Computed values

[r²SCAN] intermetallic PtCu₃(100) (I4/mmm, tetragonal), t_film = 7.4 Å: density of states within about 0.2 eV of the Fermi level = 0.330 states/eV per atom
[r²SCAN] pyrite-type magnesium peroxide, Pt-for-Mg substitution (PtMg), x_Pt = 25%: lattice constant a = 4.896 Å, mean distance from the doped site to its 6 nearest neighbours = 1.956 Å, change in volume per atom = 3.860 %
[PET-MAD-S 1.6 (machine-learned potential)] Ga₈N₂AsP₃Sb₂ (C2, monoclinic): shear modulus (Hill average) = 51.47 GPa, Young's modulus (Hill average) = 127.8 GPa, highest zone-centre vibration of the computed cell = 528.0 cm⁻¹, energy of mixing from Ga4NAs2Sb and Ga4NP2Sb in the I-42m structure = 1.558 meV/atom, Poisson's ratio (Hill average) = 0.241, longitudinal speed of sound in a polycrystal = 5.333 km/s
[r2SCAN+rVV10] SnPt₂S₂Se₄ (C2/m, monoclinic): lattice constant a = 13.01 Å, lattice constant b = 3.707 Å, lattice constant c = 8.449 Å